Si₃N₄(0001) (β phase, NH₂: 6.0 nm⁻², NH: 6.0 nm⁻²), C atom (bonded to 3 H and C; one of 8 alike) of intact adsorbed Ti(OiPr)4, coverage = 0.67/nm2 by r2SCAN+rVV10 => internuclear distance of the carbon-hydrogen bond 1.09 Å, d_C-C 1.52 Å, vertical distance above the highest heavy atom of the adsorbate-free surface 5.7 Å
Σ15 (5-12)[11-2] symmetric tilt grain boundary in rock-salt MgO by HSE06 (remark: from thin grains and few k-points, so it can be tenths of an eV off) => calculated gap energy E_g 4.87 eV, highest occupied level relative to the bulk VBM 0.10 eV, lowest unoccupied level relative to the bulk CBM -1.57 eV